With HSE06, we obtain for AuHg2InS4 [Pmn21] a calculated band gap of 1.62 eV.

Calculations on InGa5TeSe5 [Cm, No. 8] with HSE06+D3 yield a calculated band gap of 1.57 eV.

With HISS, we obtain for the CuSn2GaO4 (1 0 0) surface [C2/m, No. 12] (5.6-Å-thick slab) a calculated band gap of 3.46 eV.

Calculations on a slab model of the (100) surface of RhPt5 (thickness ≈ 10 Å, Ir substituted for the outermost Pt) with optB88-vdW yield a calculated band gap of 0.00 eV.

With HISS, we obtain for the Lu2MoO6 (1 0 1) surface [I-42m, No. 121] (7.7-Å-thick slab) a calculated band gap of 5.62 eV.

With LDA, we obtain for Mg7HgS2Te6 [Pm] a calculated band gap of 1.14 eV.

With HISS, we obtain for the RbNa2Bi (1 0 0) surface [Pmmn, No. 59] (10.9-Å-thick slab) a calculated band gap of 0.64 eV.

With GGA-PBEsol, we obtain for Ru4Ir5 [I4/mmm, No. 139] a calculated band gap of 0.00 eV.

Calculations on PdGa3Sn [P2_1/m, No. 11] with HSE06 yield a calculated band gap of 0.00 eV.

With HSE06, we obtain for the Y2ZrSb3 (1 0 0) surface [I4/mmm, No. 139] (8.5-Å-thick slab) a calculated band gap of 0.00 eV.

With GGA-PBEsol, we obtain for the Ta2Mn (0 0 1) surface [I4/mmm, No. 139] (4.8-Å-thick slab) a calculated band gap of 0.00 eV.

Calculations on SnGe2SiSe8 [P2] with WC yield a calculated band gap of 1.70 eV.

Calculations on MnCo [Pmma] with HSE06 yield a calculated band gap of 0.00 eV.

Calculations on the CaNiSi2 (11-20) surface [P6_3/mmc, No. 194] (9.6-Å-thick slab) with LDA yield a calculated band gap of 0.00 eV.

Calculations on the Co2Pd (10-10) surface [P-62m, No. 189] (11.7-Å-thick slab) with HSEsol yield a calculated band gap of 0.00 eV.

Calculations on the (11-20) surface of Ga2Al2NP3 [P3m1] (3.7 Å film) with GGA-PBEsol yield a calculated band gap of 2.30 eV.